Computed values

With optB88-vdW//rev-vdW-DF2, we obtain for the Mo(PF2)(PF3)3 adsorbate on Mo(110) (remark: the same calculation in rev-vdW-DF2 missed its lab check) a formation energy relative to Mo(s), HF(g), PH3(g) and H2(g) of -10.31 eV.
Calculations on amorphous indium gallium zinc oxide (In:Ga:Zn = 2:1:3 in atomic ratio) with interstitial oxygen (at a site where it rests at charge 0 as a peroxide ion, with O bonded to Zn at 2.14 Å, In at 2.27 Å, In at 2.34 Å, and O bonded to Zn at 2.06 Å, Zn at 2.07 Å, Ga at 2.23 Å, Fermi level at the conduction band minimum, against ½O2) with HSE06 (remark: a learned potential made the glass; not checked against measurements, and a related check on crystals missed; one site in one model) yield a charged-state formation energy (q = 0) of 0.03 eV.
With optB88-vdW//rev-vdW-DF2, we obtain for Hf(HI)(NH)I(ads) on HfN(100) with Hf/N termination (remark: the same calculation in rev-vdW-DF2 missed its lab check; the program warned about an electronic state; some starts fell apart, so it may be short-lived) a formation energy relative to Hf(s), HI(g), NH3(g) and H2(g) of -4.18 eV.
Calculations on the SiH2N(C(CH3)(NCH3))(CH3) surface species on ruthenium (0001) with r2SCAN+rVV10//rev-vdW-DF2 (remark: the same calculation in rev-vdW-DF2 missed its lab check; some starts fell apart, so it may be short-lived) yield a ΔE_f [CH4(g)/NH3(g)/SiH4(g)/H2(g) reference] of 0.65 eV.